| Formula | Symmetry | Case | Functional | Remark | Isotropic ²⁷Al hyperfine coupling a [MHz] | Axial ²⁷Al hyperfine coupling b (A∥ = a + 2b) [MHz] |
|---|---|---|---|---|---|---|
| theta-Al2O3 | #12 | V_Al-N_O pair, charge 0, spin 1, on the Al site with 4 O at a mean 1.77 Å and the O site with 3 Al at a mean 1.83 Å, about Cs symmetry, nucleus: Al with 6 O at 1.89 to 1.98 Å, part of the defect, 3.75 Å from the atom with the most spin | DD-PBE0 on HSE06 geometries | the isotropic part lacks core polarization | -0.07 | 0.36 |
| Al1 N1 | - | Pd_Al defect, charge +2, spin 1/2, about Cs symmetry, nucleus: Al with 4 N at 1.86 to 1.95 Å, 3.21 Å from the atom with the most spin, mean of 2 alike | DD-PBE0 on HSE06 geometries | the isotropic part lacks core polarization | 7.56 | 1.07 |